tetragonal Ti2CN in P4/mmm, isolated Fe solute atom / DFT (PBEsol) / enthalpy of solution of Fe substituting for Ti 2.02 eV / ΔH_sol(Fe on Ti site) at saturation 2.04 eV / misfit volume of substitutional iron on the titanium sublattice -3.5 Å³